| Compound | Case | Functional | Remark | Energy barrier measured from the isolated adsorbed reactants [eV] |
|---|---|---|---|---|
| acac(ads) + N₂H₄(ads) → Hacac(ads) + NH₂NH(ads) on Mo(110) | Hacac: acetylacetone (enol), acac: acetylacetonate | RPBE//rev-vdW-DF2 | a lower minimum lies just before the saddle | 0.88 |
| the reaction Ir(CH2CHCH2)3* + O* → Ir(CH2CHCH2)2(CH2CCH2)* + OH* on Ir(111) | - | rev-vdW-DF2 | this method missed its lab check; a lower path, on which other bonds change too, may exist | 1.10 |
| reaction of adsorbed Ta(NH₂)Cl₅ with adsorbed H to form adsorbed Ta(NH₂)Cl₄ and HCl on the N-terminated (101̄1) surface of ε-TaN | - | r2SCAN+rVV10//rev-vdW-DF2 | the same calculation in rev-vdW-DF2 missed its lab check; only an estimate, as no saddle converged; a reactant or product has no intact minimum | 3.71 |
| CH₂C(O)CHCCHCH* + O* → CH₂C(O)CHCCHC* + OH* on Rh(111) | - | rev-vdW-DF2 | this method missed its lab check | 1.52 |
| NH₃* + F* → NH₂* + HF* on Al-terminated θ-CuAl₂(001) | - | RPBE//rev-vdW-DF2 | - | 1.75 |
| the reaction Ru(CH2CHCH2)* + O* → Ru(CH2CCH2)* + OH* on Ru(0001) | - | rev-vdW-DF2 | this method missed its lab check | 1.82 |
| reaction Al(CH3)3Cl* + TiCpCl2* → Ti(CH3)CpCl2* + Al(CH3)2Cl* on Al-terminated Al3Ti(110) | - | r2SCAN+rVV10//rev-vdW-DF2 | the same calculation in rev-vdW-DF2 missed its lab check; may include the slab's own magnetism; only an estimate, as no saddle converged | 1.69 |
| the reaction SiF* + H* → HF* + Si* on Mo/Si-terminated tetragonal MoSi2(110) | - | rev-vdW-DF2 | this method missed its lab check; a lower path, on which other bonds change too, may exist | 2.00 |